Computed values

LiScZn2Ge2 (space group P-3m1)
functional: r2SCAN
shear modulus of elasticity: 49.5 GPa
Young's modulus (Y): 122 GPa

Rh3AgZn4 (space group Im-3m)
functional: r2SCAN
shear modulus of elasticity: 75 GPa
Young's modulus (Y): 197 GPa

Lu2Zn17 (space group R-3m)
functional: r2SCAN
shear modulus of elasticity: 60.9 GPa
Young's modulus (Y): 151 GPa

CuGaBr4 (space group P-42c)
functional: r2SCAN
shear modulus of elasticity: 7 GPa
Young's modulus (Y): 19 GPa

CeCo3B2 (space group P6/mmm)
functional: r2SCAN
shear modulus of elasticity: 125 GPa
Young's modulus (Y): 311 GPa

lithium tetrafluoroborate (space group Cmcm)
functional: r²SCAN+rVV10
shear modulus of elasticity: 28 GPa
Young's modulus (Y): 67 GPa

V2CoB2 (space group P4/mbm)
functional: r2SCAN
shear modulus of elasticity: 211.3 GPa
Young's modulus (Y): 504 GPa

Ba3Ta5O15 (space group P4/mbm)
functional: r2SCAN
shear modulus of elasticity: 108 GPa
Young's modulus (Y): 273 GPa

MgZnTiO4 (space group Imma)
functional: r2SCAN
shear modulus of elasticity: 81 GPa
Young's modulus (Y): 209 GPa

IrPb (space group P6/mmm)
functional: r2SCAN
shear modulus of elasticity: 57 GPa
Young's modulus (Y): 151 GPa

ZrTaC2 (space group R-3m)
functional: r2SCAN
shear modulus of elasticity: 209 GPa
Young's modulus (Y): 503 GPa

TiW3MoC5 (space group R3m)
functional: r2SCAN
shear modulus of elasticity: 245 GPa
Young's modulus (Y): 600 GPa

ScVF6 (space group R-3)
functional: r²SCAN+U
shear modulus of elasticity: 29.6 GPa
Young's modulus (Y): 55 GPa

HfGeO4 (space group I41/a)
functional: r2SCAN
shear modulus of elasticity: 104 GPa
Young's modulus (Y): 273 GPa

CoRhF6 (space group R-3)
functional: r2SCAN
shear modulus of elasticity: 38 GPa
Young's modulus (Y): 90 GPa

ScCrC2 (space group P6_3/mmc)
functional: r2SCAN
shear modulus of elasticity: 139 GPa
Young's modulus (Y): 334 GPa

Eu2ON (space group P4/mmm)
functional: r2SCAN
shear modulus of elasticity: 71 GPa
Young's modulus (Y): 177 GPa

SrMnCuAs2 (space group I-4m2)
functional: r2SCAN
shear modulus of elasticity: 26 GPa
Young's modulus (Y): 68 GPa

NaTlS3 (space group Cmc21), no spin
functional: r²SCAN+rVV10
shear modulus of elasticity: 12 GPa
Young's modulus (Y): 31 GPa

Cu2PtCl6 (space group C2/m)
functional: r²SCAN+rVV10
shear modulus of elasticity: 10 GPa
Young's modulus (Y): 25 GPa

Rb2ZnBr4 (space group P21/m)
functional: r²SCAN+rVV10
shear modulus of elasticity: 6 GPa
Young's modulus (Y): 16 GPa

GdMgPd2 (space group Fm-3m)
functional: PBE
shear modulus of elasticity: 19 GPa
Young's modulus (Y): 52 GPa

Ti2BeGe2 (space group P4/mbm)
functional: r2SCAN
shear modulus of elasticity: 48 GPa
Young's modulus (Y): 129 GPa

HfZr2W6 (space group I4_1/amd)
functional: r2SCAN
shear modulus of elasticity: 96.1 GPa
Young's modulus (Y): 253 GPa

EuBeP (space group P-6m2)
functional: r2SCAN
shear modulus of elasticity: 66 GPa
Young's modulus (Y): 153 GPa

sodium triborate (space group P2_1/c)
functional: r²SCAN+rVV10
shear modulus of elasticity: 38 GPa
Young's modulus (Y): 93 GPa

Hf2Nb2N3 (space group R-3m), without spin polarization
functional: r2SCAN
shear modulus of elasticity: 109 GPa
Young's modulus (Y): 287 GPa

LaCoGeH (space group P4/nmm)
functional: r2SCAN
shear modulus of elasticity: 57 GPa
Young's modulus (Y): 141 GPa

CaYNi4Si4 (space group P4/mmm)
functional: r2SCAN
shear modulus of elasticity: 68.3 GPa
Young's modulus (Y): 174 GPa

Rb2Cd5In3O10 (space group Pm)
functional: r2SCAN
shear modulus of elasticity: 44 GPa
Young's modulus (Y): 117 GPa

thorium disilicide (space group P6/mmm)
functional: r2SCAN
shear modulus of elasticity: 51 GPa
Young's modulus (Y): 133 GPa

Y2Ga3Ge (space group Pmm2)
functional: r2SCAN
shear modulus of elasticity: 59 GPa